Computed values

Formula  Space group  System  Functional  Mean nearest-neighbour distance [angstrom]  Thickness between the outermost atoms [angstrom]  Lattice parameter a [angstrom]
Br2 Ge1 La2  R-3m, No. 166  two-dimensional crystal, 1L  r2SCAN+D3(BJ)  3.077  6.967  4.402
PbSe  Cmcm  sheet, 1 layer  rev-vdW-DF2  2.827  2.867  4.376